We ran r2SCAN on KPu2F6 (space group #139) and found that its states at Fermi level with spin-orbit coupling is 0.88 per eV per atom.
We ran r2SCAN on IrCu3Al6 (space group P3m1) and found that its states at Fermi level with spin-orbit coupling is 0.16 per eV per atom and its cohesive energy with spin-orbit coupling is 4.40 eV/atom.
When Sc2IrCuGa4 (space group #38) is calculated with r2SCAN, the states at Fermi level with spin-orbit coupling is 0.35 per eV per atom.
We ran r2SCAN on NbRh2Pt (space group #123) and found that its states at Fermi level with spin-orbit coupling is 0.73 per eV per atom and its cohesive energy with spin-orbit coupling is 6.15 eV/atom.
When MnPd4Sn (space group #12) is calculated with r2SCAN, the states at Fermi level with spin-orbit coupling is 0.33 per eV per atom.
We ran r2SCAN on Hf2ZrNi2Rh2As4 (space group #6) and found that its states at Fermi level with spin-orbit coupling is 0.63 per eV per atom.
We ran r2SCAN on IrZn2 (space group #62) and found that its states at Fermi level with spin-orbit coupling is 0.31 per eV per atom and its cohesive energy with spin-orbit coupling is 3.35 eV/atom.
We ran r2SCAN on ordered Sc3Hf0.5Zr1.5 (space group #11) and found that its states at Fermi level with spin-orbit coupling is 1.14 per eV per atom and its cohesive energy with spin-orbit coupling is 4.64 eV/atom.
We ran r2SCAN+rVV10 on PdBi4 (space group #125) and found that its states at Fermi level with spin-orbit coupling is 0.44 per eV per atom.
When Pd4AuSe (space group C2/c) is calculated with r2SCAN, the states at Fermi level with spin-orbit coupling is 0.58 per eV per atom.
We ran r2SCAN+rVV10 on WMo2Te2S4 (space group #156) and found that its states at Fermi level with spin-orbit coupling is 0.07 per eV per atom.
When Sr2CaAu4Ga3 (space group #115) is calculated with r2SCAN, the states at Fermi level with spin-orbit coupling is 0.49 per eV per atom.
When Ir5Al6 (space group #71) is calculated with r2SCAN, the states at Fermi level with spin-orbit coupling is 0.24 per eV per atom and the cohesive energy with spin-orbit coupling is 5.82 eV/atom.
When TiPd6Au (space group P4/mmm) is calculated with r2SCAN, the states at Fermi level with spin-orbit coupling is 0.65 per eV per atom.
We ran r2SCAN on Mg4RhIrGe2 (space group #187) and found that its states at Fermi level with spin-orbit coupling is 0.26 per eV per atom.
We ran r2SCAN on Ac2Mn2As2O3 (space group #139) and found that its states at Fermi level with spin-orbit coupling is 0.22 per eV per atom.
We ran r2SCAN on YPtAl11 (space group #12) and found that its states at Fermi level with spin-orbit coupling is 0.44 per eV per atom and its cohesive energy with spin-orbit coupling is 4.03 eV/atom.
We ran r2SCAN on RhPd2PtSn2 (space group #26) and found that its states at Fermi level with spin-orbit coupling is 0.23 per eV per atom.
When SrAuSn3 (space group #65) is calculated with r2SCAN, the states at Fermi level with spin-orbit coupling is 0.31 per eV per atom.
We ran r2SCAN on SrAu2Ge2 (space group #129) and found that its states at Fermi level with spin-orbit coupling is 0.34 per eV per atom.
We ran r2SCAN+rVV10 on SrMo6Te8 (space group #148) and found that its states at Fermi level with spin-orbit coupling is 0.31 per eV per atom.
When Ca2Pt2Al3 (space group #12) is calculated with r2SCAN, the states at Fermi level with spin-orbit coupling is 0.32 per eV per atom and the cohesive energy with spin-orbit coupling is 4.56 eV/atom.
We ran r2SCAN on MoRhPt4 (space group C2/m) and found that its states at Fermi level with spin-orbit coupling is 1.12 per eV per atom.
When TiWZn (space group #129) is calculated with r2SCAN, the states at Fermi level with spin-orbit coupling is 0.72 per eV per atom and the cohesive energy with spin-orbit coupling is 4.63 eV/atom.
We ran r2SCAN on Pd3Pt3In2 (space group #47) and found that its states at Fermi level with spin-orbit coupling is 0.76 per eV per atom.
When PrPm2In3Te6 (space group C2/m) is calculated with r2SCAN+rVV10, the states at Fermi level with spin-orbit coupling is 0.03 per eV per atom.
When OsO2 (P42/mnm) is measured, the cohesive energy is 5.47 eV per atom (heats of formation). When OsO2 (space group #205) is calculated with r2SCAN, the states at Fermi level with spin-orbit coupling is 0.41 per eV per atom and the cohesive energy with spin-orbit coupling is 5.49 eV/atom.
When BaSrCa2Pt (space group #123) is calculated with r2SCAN, the states at Fermi level with spin-orbit coupling is 0.68 per eV per atom.
We ran r2SCAN+rVV10 on La8SnBi3Te4 (space group #166) and found that its states at Fermi level with spin-orbit coupling is 0.44 per eV per atom.
We ran r2SCAN on WMn3Ni12 (space group P4/mmm) and found that its states at Fermi level with spin-orbit coupling is 0.56 per eV per atom and its cohesive energy with spin-orbit coupling is 4.66 eV/atom.
We ran r2SCAN on RhBiP (space group #14) and found that its states at Fermi level with spin-orbit coupling is 0.04 per eV per atom.
When TiVPt2 (space group #123) is calculated with r2SCAN, the states at Fermi level with spin-orbit coupling is 0.52 per eV per atom and the cohesive energy with spin-orbit coupling is 5.73 eV/atom.